We ran MACE-MPA-0 (machine-learned potential) on neutral antisite W on the Mo sublattice (next to 4 Mo and 4 W) in Mo3 Nb1 W2 in Cmmm (36-atom cell, from the pure elements) and found that its E_f is -0.06 eV.
When the neutral P vacancy (site 3 of 5) in Al1 As1 B5 P5 in Pm (24-atom cell, from the pure elements) is calculated with GGA-PBEsol (remark: doubtful: the cell, or its vacuum, may be too small for this result), the E_f is 3.86 eV.
We ran GGA-PBEsol on neutral antisite Zr on the Ti sublattice in Hf3 N6 Ti2 Zr1 in P4/mmm (48-atom cell, from the pure elements) and found that its E_f is -0.14 eV.
We ran LDA on the neutral Nb vacancy (site 2 of 3) in C1 Hf5 N7 Nb3 in Pm (32-atom cell, from the pure elements) (remark: doubtful: it includes the strain energy of another functional's geometry) and found that its E_f is 2.81 eV.
When a neutral F vacancy in NaAgF2 in P63/mmc (32-atom cell, from the pure elements) is calculated with r²SCAN (remark: doubtful: it includes the strain energy of another functional's geometry), the E_f is 4.29 eV.
We ran r2SCAN+D3(BJ)-ATM on a neutral Tl interstitial in RbHgTlCl6 in P312 (27-atom cell, from the pure elements) and found that its E_f is -0.43 eV.
We ran HSE on a neutral Pt vacancy in Sr2PtH4 in I4/mmm (35-atom cell, from the pure elements) (remark: doubtful: it includes the strain energy of another functional's geometry) and found that its E_f is 2.27 eV.
When the neutral O vacancy in Au5 O2 Rb7 in Immm (28-atom cell, from the pure elements) is calculated with HSE (remark: doubtful: it includes the strain energy of another functional's geometry), the E_f is 3.38 eV.
We ran OFR2 on the neutral Fe vacancy in Al1 Fe1 Si1 in I4mm (27-atom cell, from the pure elements) (remark: doubtful: it includes the strain energy of another functional's geometry) and found that its E_f is 2.14 eV.
When the neutral Ga vacancy (site 1 of 2) in Ba2 Ga3 Si1 in Fmmm (24-atom cell, from the pure elements) is calculated with HSE (remark: doubtful: it includes the strain energy of another functional's geometry), the E_f is 2.12 eV.
We ran PET-OMAD-S (machine-learned potential) on the neutral Bi vacancy in Ag3 Bi3 Ga1 S8 in R-3m (30-atom cell, from the pure elements) and found that its E_f is 2.93 eV.
When the neutral W vacancy in Ta1 W4 in I4/m (25-atom cell, Ta-rich) is calculated with GGA-PBEsol, the E_f is 4.17 eV.
When neutral He in an interstitial position in Ca6 O1 Sn2 in P-3m1 (27-atom cell, from the pure elements) is calculated with GGA-PBEsol, the E_f is 1.56 eV.
We ran r2SCAN+rVV10+SOC on the neutral Se vacancy (next to 1 Cd, 2 Pb and 3 Sn) in Cd1 Pb1 Se4 Sn2 in P-1 (32-atom cell, from the pure elements) (remark: doubtful: it includes the strain energy of another functional's geometry) and found that its E_f is 2.14 eV.
When a neutral S-on-Te antisite (site 2 of 3) in W2Mo2S5Te3 in P3m1 (48-atom cell, from the pure elements) is calculated with rVV10, the E_f is -1.48 eV.
We ran r²SCAN on neutral antisite Zn on the Sn sublattice in Mg1 O4 Sn1 Zn2 in Cm (32-atom cell, from the pure elements) and found that its E_f is -1.55 eV.